Computed values

Y<sub>3</sub>Ag<sub>2</sub>, slab model of the (100) surface, approximately 8 Å thick, with Li on the outermost Ag sites / LDA / E<sub>vac</sub> − E<sub>F</sub>: 3.34 eV